DFT results

| crystal | system | method | remark | backward barrier from the adsorbed product state [eV] |
|---|---|---|---|---|
| (2×1) Si(100) with H on every dimer atom, one each | etch step (*Si)2(*SiH)SiF + HF(g) + H2O(g) → (*Si)(*SiH)SiF2 + *SiH + H2O(g) (HF breaking the Si-Si back bond, with H2O as the proton's relay), periodic surface cell, 1.18 nm² in area | RPBE//r2SCAN+rVV10 | r2SCAN+rVV10 missed its lab check on barriers; a higher saddle may lie on the way; the saddle covers only a later part of the step; the saddle covers only part of the step | 1.53 |